Calculations on a sheet of Nb3TeI7 (P3m1) (1 layer) with HSE06+D3(BJ) yield a computed Eg^dir of 1.377 eV.

With DFT-r2SCAN, we obtain for a (100)-oriented surface of Ba₄Bi₂O (I4mm) (10.4 Å thin film) (remark: doubtful: the cells may differ in a second way, such as a distortion that only some of them made, so their differences needn't come from the stated change) a computed Eg^dir of 0.479 eV.

With DFT-r2SCAN, we obtain for Ga₂BAs₂Sb (Imm2) a computed Eg^dir of 1.311 eV.

Calculations on Mg₂ZnO₃ (Ama2) with DFT-r2SCAN yield a computed Eg^dir of 2.457 eV.

With HSEsol+SOC, we obtain for PbAl2TiO6 (C2/c) a computed Eg^dir of 4.492 eV and a direction-averaged hole mass mh (harmonic mean) of 1.358 m0.

Calculations on a (100)-oriented surface of Na₂AgPO₄ (I4̄2m) (7.2 Å thin film) with DFT-r2SCAN yield a computed Eg^dir of 0.318 eV.

Calculations on a (110)-oriented surface of Mg₃MoN₄ (C2/m) (11.2 Å thin film) with HISS yield a computed Eg^dir of 3.154 eV.

With DFT-HSE06, we obtain for 2H-copper aluminum oxide a computed Eg^dir of 3.951 eV.

Calculations on a (100)-oriented surface of potassium aurate (KAuO₂) (Cmcm) (6.5 Å thin film) with DFT-HSE06 yield a computed Eg^dir of 2.912 eV.

With rVV10, we obtain for an isolated sheet of InSbS (C2/m) (2-layer stack) a computed Eg^dir of 1.317 eV.

With DFT-PBEsol, we obtain for antimony oxysulfide (Sb₂OS₂) (Cmc2₁) a computed Eg^dir of 0.654 eV.

Calculations on a (112̄0)-oriented surface of Sr₂AgO₂Br (R3̄m) (4.0 Å thin film) with HSE12s yield a computed Eg^dir of 3.259 eV.

With LAK, we obtain for the (010) surface of LaSbP2 (Cm) (15.9 Å film) (remark: doubtful: the cells may differ in a second way, such as a distortion that only some of them made, so their differences needn't come from the stated change) a computed Eg^dir of 0.309 eV.

With TASK, we obtain for a (010)-oriented surface of Ba₂HgPSb (P2₁/m) (11.7 Å thin film) a computed Eg^dir of 1.160 eV.

Calculations on a (112̄0)-oriented surface of BaGaGeH (P3m1) (10.8 Å thin film) with DFT-PBEsol yield a computed Eg^dir of 0.715 eV.

With DFT-r2SCAN, we obtain for a (010)-oriented surface of ordered K₀.₆Na₀.₄I (Immm) (3.4 Å thin film) a computed Eg^dir of 4.581 eV.